an isolated pair of neutral Cu and Br atoms, lowest electronic state found, relative to the separate atoms by scalar-relativistic CCSD(T) (remark: not checked against measurements) => interatomic potential at 0.25 Å 10337.4 eV, interatomic potential at 0.8 Å 294.5 eV, interatomic potential at 0.9 Å 168.5 eV, interatomic potential at 1 Å 99.78 eV, interatomic potential at 1.1 Å 60.47 eV, interatomic potential at 1.2 Å 36.79 eV
bare W(110), reaction Hf(NMe2)4 → Hf(NMe2)3* + NMe2* (Hf(NMe2)4 = tetrakis(dimethylamido)hafnium) at a full inhibitor layer of ethanol (bound by EtOH → C2H5O* + ½ H2; 6.7 per nm²), 1.48 nm² cell, gas at 10 Pa by transition-state theory on optB88-vdW//r2SCAN+rVV10 (remark: not checked against measurements; a higher saddle may lie on the way; the inhibitors move aside, over an unknown barrier; with estimated vibrations) => lg(k/s⁻¹) for the reaction starting from the adsorbed state, 250 °C -30.2